Simulation summary

Compound & Symmetry & Theory & Remark & Bulk modulus [GPa] \\
\hline
ZnAuSrSi2 & I-4m2, No. 119 & SevenNet-l3i5 (machine-learned potential) & - & 74 \\
Al4SnInNi8Y2 & C2/m, No. 12 & r2SCAN & - & 91 \\
Bi2SnAu & Pmmn, No. 59 & PBEsol & - & 58 \\
Rh2IrS8 & P-1, No. 2 & PET-MAD-S 1.6 (machine-learned potential) & - & 100 \\
SnMnSe4 & P2/m, No. 10 & rVV10 & - & 36 \\
Sc5O2 & C2/c, No. 15 & SevenNet-l3i5 (machine-learned potential) & - & 143 \\
Ga2InPt3La3 & Amm2, No. 38 & PBEsol & - & 99 \\
Nb3TaAs2P2 & Cm, No. 8 & PET-OMat-S (machine-learned potential) & - & 176 \\
Ti4Au4Al3Tl & P-43m & HSE06 & - & 129 \\
TaNb2VO8 & Imm2, No. 44 & MACE-MPA-0 (machine-learned potential) & not the ground state & 181 \\
ScLi2KSb2 & C2/m, No. 12 & PBEsol & - & 29 \\
V2Ta2Si4AsP3 & I4mm, No. 107 & SevenNet-0 (machine-learned potential) & - & 166 \\